Crystal & Symmetry & System & Method & Result \\
\hline
AgSbSe & C2/m, No. 12 & same cell size and shape as AgSbTe & DFT (r2SCAN) & average nearest-neighbour interatomic distance 2.668 Å; mean distance d_avg of the 5 nearest atoms from the Se site 2.823 Å \\
AlGa3N4 & Amm2, No. 38 & +3% [001] uniaxial strain, lateral dimensions fixed & DFT (r2SCAN) & average nearest-neighbour interatomic distance 1.937 Å; distance from aluminum to the closest atom in its first coordination shell 1.914 Å; maximum first-shell Al–neighbour separation r_max 1.924 Å \\
SrCs2Cl4 & I4/mmm, No. 139 & same cell size and shape as Cs2CaCl4 & DFT (r2SCAN) & average nearest-neighbour interatomic distance 2.917 Å; mean distance d_avg of the 6 nearest atoms from the Sr site 2.744 Å \\
Cr2Ti & Fd-3m, No. 227 & under +1.12% shear between [001] and [110] & DFT (r2SCAN) & average nearest-neighbour interatomic distance 2.542 Å; distance from chromium to the closest atom in its first coordination shell 2.403 Å; maximum first-shell Cr–neighbour separation r_max 2.422 Å \\